crystal & symmetry & case & theory & remark & result \\
\hline
vapor-phase SiH$_{2}$ insertion into a bond of MoCl$_{4}$ producing Mo(SiH$_{2}$Cl)Cl$_{3}$ & - & - & ωB97X-D3(BJ) & - & Mo···Cl separation in the product after cleavage of this bond 3.64 Å; Mayer's bond order for the ruptured molybdenum-chlorine bond in the reaction product 0.05; interatomic distance R(Mo-Si) of the newly created bond in the product 2.45 Å; BO_Mayer(Mo–Si) of the new bond in the product 1.02; interatomic distance R(Si-Cl) of the newly created bond in the product 2.06 Å; BO_Mayer(Si–Cl) of the new bond in the product 1.11 \\
α-cristobalite SiO$_{2}$(101) surface with 4.9 single silanol groups per nm² & - & C atom (in C3H9O3Si; bonded to 3 H and Si; one of 2 alike) of the adsorbed product of the step O-SiMe3* + O3 → O-SiMe2(CH2-OOOH)* (earlier: SiMe3(NMe2) binds at O-H and loses NMe2 as HNMe2), coverage 0.61 per nm² & HSE06 ΔSCF on r2SCAN+rVV10 geometries & its lab check passed, but had no case like this; the product may have lower forms & C 1s core-level binding energy (CLBE, from the surface's pre-adsorption vacuum level, aligned to one measured peak) 289.72 eV \\
4H-SiC & P63mc & Mo on Si's site, 4H polytype, quasi-cubic (k) Si site, neutral, 2 unpaired electrons, 1e20 defects/cm³ & PBEsol (partly with r2SCAN force constants) + T-matrix and Boltzmann transport & the same calculation in r2SCAN missed its lab check; leaves out scattering by the defect's spin or reorientation; from a small supercell, whose images affect the defect strongly & defect contribution to the mean phonon scattering rate at 2 THz 1.5 ns⁻¹; defect contribution to the mean phonon scattering rate at 3 THz 150 ns⁻¹; defect contribution to the mean phonon scattering rate at 4 THz 210 ns⁻¹; defect contribution to the mean phonon scattering rate at 6 THz 77 ns⁻¹; defect contribution to the mean phonon scattering rate at 8 THz 79 ns⁻¹; defect contribution to the mean phonon scattering rate at 12 THz 77 ns⁻¹ \\
ruthenium silicide RuSi & Pm$\bar{3}$m, No. 221 & off-center Cl on the Ru site & RPBE & not checked against measurements & formation energy relative to the most stable Cl site in the extreme Ru-rich limit, where a native defect has zero formation energy 1.51 eV; formation energy relative to the most stable Cl site in the extreme Si-rich limit, where a native defect has zero formation energy 0.00 eV; E$_{f}$ − E$_{f}$,min for Cl sites at mid-range chemical potentials 0.27 eV \\
low-density non-crystalline InGaZnO$_{4}$ (mass density 4.75 g/cm³) & - & In atom (bonded to 4 O and 1 H; to 5 O without the defect; 2.12 Å from the defect) at interstitial H (charge -1; as H on metal; nearest metals Zn at 1.6 Å, In at 2.1 Å, Zn at 2.1 Å, Ga at 3.0 Å and In at 3.2 Å) & r²SCAN & not checked against measurements; a learned potential made the glass; usually not the lowest form at this charge; without the cell's charged background, about 0.2 eV higher per unit of positive charge; with the core hole its sign may differ & initial-state ΔBE(In 1s) vs. the In mean in the defect-free film 0.15 eV; initial-state contribution to the In 1s binding energy shift, referenced to the same atom with no defect present -0.24 eV \\
isolated Au atom on defective free-standing ML 1H-MoS$_{2}$ (one V_S, upper S sublayer) & - & where it lands from below & r2SCAN+rVV10 & this method missed its lab check & z (mid-plane of the sheet = 0) -3.70 Å \\
breakdown of SiCl(CH3)2 already adsorbed on tungsten (110) into SiClCH3* and CH3* & - & - & harmonic transition-state theory on optB88-vdW//rev-vdW-DF2 & the same calculation in rev-vdW-DF2 missed its lab check on barriers; further bonds break past the saddle & log10 of the forward rate constant in s⁻¹ at 200 °C 7.0; log10 of the forward rate constant in s⁻¹ at 300 °C 8.0; log10 of the forward rate constant in s⁻¹ at 400 °C 8.8; log10 of the reverse rate constant in s⁻¹ at 300 °C, per site at unit coverages 7.8 \\
one adsorbed Cl atom on an Pt(111) substrate & - & - & r2SCAN+rVV10 & the program warned about an electronic state & minimum adatom–Pt distance in the ground-state adsorption geometry 2.46 Å; height above the topmost atom of the clean surface at the most stable adsorption site 1.75 Å; q$_{Bader}$ at the most stable adsorption site -0.31 e; abs(m$_{s}$) of the adatom from Hirshfeld partitioning, lowest-energy adsorption site 0.00 μB \\
monoclinic HfO$_{2}$ & P2$_{1}$/c, No. 14 & defect pair of a N interstitial and a N interstitial, charge +4, Ci symmetry, local vibrational mode: the 4th highest of 5, shared by the defect's N and N & r²SCAN & - & fraction of the mode's kinetic energy on one of the two N atoms of the defect 0.27; mode kinetic energy fraction on the second of the defect's two N atoms 0.27; fraction of the mode's kinetic energy on an O atom 1.41 Å from the defect's N (larger fraction of 2 such atoms) 0.10; kinetic energy distribution (KED) fraction for the more weakly contributing of 2 O atoms located 1.41 Å from the defect N 0.10; fraction of the mode's kinetic energy on an O atom 1.42 Å from the defect's N (larger fraction of 2 such atoms) 0.08; kinetic energy distribution (KED) fraction for the more weakly contributing of 2 O atoms located 1.42 Å from the defect N 0.08 \\
Si(100)-(2×1):H with one H bonded to each Si of every dimer & - & band of the rock of CH3 bonded to N (mixed with the rock of CH3 bonded to C; the higher in wavenumber of 2 such; one mode per cell) at the reacting site after the step Si-H* + Hf(NEtMe)4 → Si-NEtMe* + HfH(NEtMe)3, 1.2 nm² cell & r2SCAN+rVV10 & the product may have lower forms & harmonic frequency 1240 1/cm \\
the aqueous cleavage of the Si-O bond of Si(OSiH3)2(OCH3)-OSiH3 (a cluster model of SiO2) by water & - & 3 further explicit waters, in pure water, associative path & LC-ωPBE-D3(BJ)/SMD//B3LYP-D4 & this method missed its lab check & overall free-energy barrier ΔG‡ (25 °C, largest climb from the reactants or any earlier minimum) 84.5 kJ mol⁻¹; log10 k (Eyring, per bond, k in s⁻¹, 25 °C, pure water) -2.0 \\
Si–O bond cleavage in Si(OSiH$_{3}$)(OH)$_{2}$-OH (a cluster model of SiO$_{2}$) by F⁻ in aqueous solution & - & 3 further explicit waters, etchant at 1 mol/L, associative path & LC-ωPBE-D3(BJ)/SMD//B3LYP-D4 & this method missed its lab check; the change with temperature is unreliable & log10 of the Eyring rate constant per bond (s⁻¹) at 80 °C and 1 M etchant -2.0 \\